crystal; system; theory; remark; result
monoclinic HfO2(001) between TiN(111) electrodes; "Hf atom (bonded to 6 O at 1.99 to 2.36 Å; 2.7 Å into the monoclinic HfO2(001) from the electrode's outer plane) in a stack"; LAK ΔSCF on r2SCAN geometries; "atoms' shifts narrowly missed their lab check; one small model of the interface; a final state screened by an electron from the metal, up to 1 eV under the poorly screened one; the oxide's binding energies are probably too high"; ΔBE (Hf 4f, Fermi-referenced solid minus vacuum-referenced HfF₄ gas) -8.62 eV
the gas-phase dissociative electron attachment e⁻ + CuH(dmap) → Cu(dmap)⁻ + H; dmap: 1-dimethylamino-2-propoxo; r2SCAN-D4//ωB97X-D3(BJ); not checked against measurements; 0 K thermochemical limit for the reaction 2.03 eV